We ran MACE-MPA-0 (machine-learned potential) on silver gold cadmium antimonide (AgAuCd<sub>2</sub>Sb<sub>2</sub>) in R3m (remark: without LO-TO splitting) and found that its highest-frequency Γ mode without LO–TO splitting is 126 cm-1.